Crystal  Space group  System  Functional  Remark  Result
BaF2  Fm-3m  fluorite-type structure, in shear on (001) along [110], other stresses relaxed  r2SCAN  past the first instability in r2SCAN  strain normal to the plane (at 24.5% shear strain) 1.8 %; strain normal to the plane (at 28% shear strain) 2.8 %; strain normal to the plane (at 31.5% shear strain) 4.1 %
trigonal HfS$_2$  P$\bar{3}$m1  1T, (0001)[$\bar{1}$100] shear deformation, relaxed-stress conditions for all other components  r2SCAN+rVV10  the indices depend on the axes' setting, which may be turned 180° about c from the usual one  strain normal to the plane (at 17.5% shear strain) 5.5 %
cubic GaSb  F$\bar{4}$3m  (110) biaxial tension, equal in-plane strains, zero out-of-plane normal stress  r2SCAN  -  strain normal to the plane (at 0.8% biaxial strain) -0.4 %; strain normal to the plane (at 2% biaxial strain) -0.9 %; strain normal to the plane (at 4% biaxial strain) -1.7 %; strain normal to the plane (at 6% biaxial strain) -2.3 %; strain normal to the plane (at 8% biaxial strain) -2.9 %; strain normal to the plane (at 10% biaxial strain) -3.4 %
cubic PtAl$_2$  Fm$\bar{3}$m  cubic fluorite, shear plane (111), shear direction [1$\bar{1}$0], all other σ$_{ij}$ = 0  r2SCAN  past the first instability in r2SCAN  strain normal to the plane (at 10.5% shear strain) -1.7 %; strain normal to the plane (at 11.4% shear strain) -2.0 %; strain normal to the plane (at 12.2% shear strain) -2.4 %; strain normal to the plane (at 14% shear strain) -3.5 %
cubic AlAs  F$\bar{4}$3m  (111) biaxial tension, equal in-plane strains, zero out-of-plane normal stress  r2SCAN  -  strain normal to the plane (at 0.8% biaxial strain) -0.4 %; strain normal to the plane (at 2% biaxial strain) -0.9 %; strain normal to the plane (at 4% biaxial strain) -1.8 %; strain normal to the plane (at 6% biaxial strain) -2.5 %; strain normal to the plane (at 8% biaxial strain) -3.3 %; strain normal to the plane (at 10% biaxial strain) -3.9 %
InAs  F-43m  in shear on (111) along [-1-12], other stresses relaxed  r2SCAN  -  strain normal to the plane (at 1.4% shear strain) 0.0 %; strain normal to the plane (at 3.5% shear strain) 0.0 %; strain normal to the plane (at 7% shear strain) 0.1 %; strain normal to the plane (at 10.5% shear strain) 0.2 %; strain normal to the plane (at 14% shear strain) 0.4 %; strain normal to the plane (at 17.5% shear strain) 0.8 %
ZnTe  F-43m  in shear on (111) along [-1-12], other stresses relaxed  r2SCAN  -  strain normal to the plane (at 1.4% shear strain) 0.0 %; strain normal to the plane (at 3.5% shear strain) 0.0 %; strain normal to the plane (at 7% shear strain) 0.1 %; strain normal to the plane (at 10.5% shear strain) 0.3 %; strain normal to the plane (at 14% shear strain) 0.5 %; strain normal to the plane (at 17.5% shear strain) 0.9 %
cubic AuAl$_2$  Fm$\bar{3}$m  cubic fluorite, shear plane (111), shear direction [11$\bar{2}$], all other σ$_{ij}$ = 0  r2SCAN  past the first instability in r2SCAN  strain normal to the plane (at 21% shear strain) -2.2 %; strain normal to the plane (at 24.5% shear strain) -2.8 %; strain normal to the plane (at 28% shear strain) -2.8 %; strain normal to the plane (at 31.5% shear strain) -2.2 %
AlN  P6$_3$mc  ordered alloy with Bi substituting for 1 of 8 N atoms, B4 parent lattice, cell formula Al$_8$N$_7$Bi, cell symmetry P3m1, total charge 0, shear plane (10$\bar{1}$0), shear direction [$\bar{1}$2$\bar{1}$0], all other stresses zero  r2SCAN  -  strain normal to the plane (at 1.4% shear strain) 0.0 %; strain normal to the plane (at 3.5% shear strain) 0.1 %; strain normal to the plane (at 7% shear strain) 0.4 %; strain normal to the plane (at 10.5% shear strain) 1.0 %; strain normal to the plane (at 12.2% shear strain) 1.4 %; strain normal to the plane (at 14% shear strain) 1.8 %
hexagonal Ti$_5$Si$_3$  P6$_3$/mcm  Mn$_5$Si$_3$ prototype, fully relaxed shear in the (01$\bar{1}$0)[0001] slip system  r2SCAN  -  strain normal to the plane (at 21% shear strain) 2.1 %; strain normal to the plane (at 22.8% shear strain) 2.4 %; strain normal to the plane (at 24.5% shear strain) 2.6 %; strain normal to the plane (at 25.4% shear strain) 2.7 %; strain normal to the plane (at 26.2% shear strain) 2.5 %; strain normal to the plane (at 28% shear strain) 2.3 %
hexagonal V$_2$AlC  P6$_3$/mmc  MAX phase, [2$\bar{1}$$\bar{1}$0] shear in the (0001) plane with the other five stress components relaxed  r2SCAN  -  strain normal to the plane (at 15.8% shear strain) 2.5 %; strain normal to the plane (at 17.5% shear strain) 2.9 %
cubic W  Pm$\bar{3}$n  A15 crystal, shear plane (011), shear direction [100], cell otherwise free to relax  r2SCAN  -  strain normal to the plane (at 1.4% shear strain) 0.0 %; strain normal to the plane (at 3.5% shear strain) 0.0 %; strain normal to the plane (at 7% shear strain) 0.1 %; strain normal to the plane (at 10.5% shear strain) 0.2 %; strain normal to the plane (at 14% shear strain) 0.4 %; strain normal to the plane (at 17.5% shear strain) 0.7 %
tetragonal TaAl$_3$  I4/mmm  tI8 D0₂₂, shear loading on (001) toward [110], all other stresses relaxed  r2SCAN  -  strain normal to the plane (at 1.4% shear strain) 0.0 %; strain normal to the plane (at 3.5% shear strain) 0.1 %; strain normal to the plane (at 7% shear strain) 0.4 %; strain normal to the plane (at 10.5% shear strain) 1.0 %; strain normal to the plane (at 14% shear strain) 1.7 %; strain normal to the plane (at 17.5% shear strain) 2.6 %
Ge  Fd$\bar{3}$m  ordered alloy with Si substituting for 1 of 16 Ge atoms, neutral Ge$_{15}$Si supercell, space group F$\bar{4}$3m, (111)[11$\bar{2}$] shear, all other stress components relaxed  r2SCAN  -  strain normal to the plane (at 1.4% shear strain) 0.0 %; strain normal to the plane (at 3.5% shear strain) 0.0 %; strain normal to the plane (at 7% shear strain) 0.1 %; strain normal to the plane (at 10.5% shear strain) 0.2 %; strain normal to the plane (at 14% shear strain) 0.3 %; strain normal to the plane (at 17.5% shear strain) 0.4 %
cubic ZrC  Fm$\bar{3}$m  pure shear stress on the (110) plane in the [1$\bar{1}$0] direction  r2SCAN  -  strain normal to the plane (at 1.4% shear strain) 0.0 %; strain normal to the plane (at 3.5% shear strain) 0.1 %; strain normal to the plane (at 7% shear strain) 0.5 %; strain normal to the plane (at 10.5% shear strain) 1.2 %
ZrO2  Pca21  polar orthorhombic structure, axes b < c < a, in shear on (110) along [001], other stresses relaxed  r2SCAN  -  strain normal to the plane (at 1.4% shear strain) 0.0 %; strain normal to the plane (at 3.5% shear strain) 0.0 %; strain normal to the plane (at 5.2% shear strain) 0.1 %; strain normal to the plane (at 6.1% shear strain) 0.1 %; strain normal to the plane (at 7% shear strain) 0.1 %; strain normal to the plane (at 7.9% shear strain) 0.2 %
tetragonal SiO$_2$  P4$_1$2$_1$2  low-cristobalite structure, sheared along [100] on the (011) plane, other five stress components relaxed  r2SCAN  past the first instability in r2SCAN  strain normal to the plane (at 49% shear strain) -9.6 %; strain normal to the plane (at 50.7% shear strain) -10.1 %; strain normal to the plane (at 52.5% shear strain) -10.5 %; strain normal to the plane (at 56% shear strain) -11.7 %
cubic Cu  Fm$\bar{3}$m  pure shear stress on the (001) plane in the [110] direction  r2SCAN  past the first instability in r2SCAN  strain normal to the plane (at 14% shear strain) 4.5 %